First-principles data

formula  system  functional  remark  result
initially bare α-Al2O3(1-102), after adsorbing 0.8 HF per nm²  reaction HF(g) → HF(surface, split or whole), 1.22 nm² cell  r²SCAN+rVV10  not checked against measurements  integral reaction energy at this coverage, averaged from zero coverage -2.25 eV
hexagonal La2O3  oxygen self-interstitial paired with germanium replacing lanthanum, charge +2, spin 1/2, about C1 symmetry, nucleus: O with 1 O at 1.32 Å and 3 La at 2.58 to 3.27 Å, part of the defect and with the most spin  HSE06  -  site-projected net spin of p character (PAW sphere) 0.457 electrons